Hg4ZnTe5 in I-4m2, no. 119 was studied in PBE+D3, where its volume equals 34.7 Å³ per atom.
AlBNAs in R3m, no. 160 (at a pressure of 2 GPa) was studied in DFT (r2SCAN), where its volume equals 12.6 Å³ per atom.